Computed values

MACE-MPA-0 (machine-learned potential) predicts that tetragonal SrCa₃Hf₂Sn₂O₁₂ in P4̄, No. 81 (remark: doubtful: the cell and its end members may not have kept one structure) has an energy of mixing ΔE_mix (reference states: Sr₂HfSnO₆ and Ca₂HfSnO₆, both in space group I4/m) of 2.264 meV atom⁻¹.